gaseous AlCl3(py), name: trichloro(pyridine)aluminium; ωB97M-V//ωB97X-D3(BJ); Cl 3p character of the orbital vacated on vertical ionization: 100 %; root-mean-square radius of the orbital emptied on vertical ionisation: 2.3 Å
gaseous SnCl4(NMe3), name: tetrachloro(trimethylamine)tin; ωB97M-V//ωB97X-D3(BJ); Cl 3p character of the orbital vacated on vertical ionization: 99 %; root-mean-square radius of the orbital emptied on vertical ionisation: 1.9 Å
gaseous SnCl3(O2CH), name: trichloro(formato)tin; ωB97M-V//ωB97X-D3(BJ); Cl 3p character of the orbital vacated on vertical ionization: 99 %; root-mean-square radius of the orbital emptied on vertical ionisation: 2.0 Å
gaseous CF3Cl, name: chlorotrifluoromethane; ωB97M-V//ωB97X-D3(BJ); Cl 3p character of the orbital vacated on vertical ionization: 91 %; F 2p character of the orbital vacated on vertical ionization: 8 %; root-mean-square radius of the orbital emptied on vertical ionisation: 1.3 Å
gaseous [LiCl]2, name: lithium chloride dimer; ωB97M-V//ωB97X-D3(BJ); Cl 3p character of the orbital vacated on vertical ionization: 100 %; root-mean-square radius of the orbital emptied on vertical ionisation: 2.1 Å
gaseous TaCl4(OEt), name: tetrachloro(ethoxo)tantalum; ωB97M-V//ωB97X-D3(BJ); Cl 3p character of the orbital vacated on vertical ionization: 99 %; root-mean-square radius of the orbital emptied on vertical ionisation: 2.4 Å
gaseous TaCl5(OH2), name: aquapentachlorotantalum; ωB97M-V//ωB97X-D3(BJ); Cl 3p character of the orbital vacated on vertical ionization: 100 %; root-mean-square radius of the orbital emptied on vertical ionisation: 2.4 Å
gaseous CCl4, name: carbon tetrachloride; ωB97M-V//ωB97X-D3(BJ); Cl 3p character of the orbital vacated on vertical ionization: 100 %; root-mean-square radius of the orbital emptied on vertical ionisation: 2.1 Å
gaseous ZrCl2(OH)2, name: dichlorodihydroxozirconium; ωB97M-V//ωB97X-D3(BJ); Cl 3p character of the orbital vacated on vertical ionization: 94 %; O 2p character of the orbital vacated on vertical ionization: 5 %; root-mean-square radius of the orbital emptied on vertical ionisation: 2.2 Å
gaseous SiCl3, name: silicon trichloride; ωB97M-V//ωB97X-D3(BJ); Cl 3p character of the orbital vacated on vertical ionization: 38 %; Si 3p character of the orbital vacated on vertical ionization: 31 %; Si 3s character of the orbital vacated on vertical ionization: 26 %; weight of the vertical-ionisation hole orbital outside the span of the occupied free-atom shells: 5 %; root-mean-square radius of the orbital emptied on vertical ionisation: 1.9 Å
gaseous LaCl3(OH2), name: aquatrichlorolanthanum; ωB97M-V//ωB97X-D3(BJ); Cl 3p character of the orbital vacated on vertical ionization: 96 %; root-mean-square radius of the orbital emptied on vertical ionisation: 2.5 Å
gaseous CoOCl2, name: dichlorooxocobalt; ωB97M-V//ωB97X-D3(BJ); Cl 3p character of the orbital vacated on vertical ionization: 80 %; O 2p character of the orbital vacated on vertical ionization: 14 %; Co 3d character of the orbital vacated on vertical ionization: 6 %; root-mean-square radius of the orbital emptied on vertical ionisation: 2.2 Å
gaseous ZrCl4, name: zirconium tetrachloride; ωB97M-V//ωB97X-D3(BJ); Cl 3p character of the orbital vacated on vertical ionization: 100 %; root-mean-square radius of the orbital emptied on vertical ionisation: 2.4 Å
gaseous GeCl2I, name: dichloroiodogermyl radical; ωB97M-V//ωB97X-D3(BJ); Cl 3p character of the orbital vacated on vertical ionization: 26 %; I 5p character of the orbital vacated on vertical ionization: 26 %; Ge 4p character of the orbital vacated on vertical ionization: 24 %; Ge 4s character of the orbital vacated on vertical ionization: 21 %; root-mean-square radius of the orbital emptied on vertical ionisation: 2.2 Å
gaseous SiF2Cl2, name: dichlorodifluorosilane; ωB97M-V//ωB97X-D3(BJ); Cl 3p character of the orbital vacated on vertical ionization: 98 %; root-mean-square radius of the orbital emptied on vertical ionisation: 2.0 Å
gaseous BCl3(NCMe), name: (acetonitrile)trichloroboron; ωB97M-V//ωB97X-D3(BJ); Cl 3p character of the orbital vacated on vertical ionization: 100 %; root-mean-square radius of the orbital emptied on vertical ionisation: 2.1 Å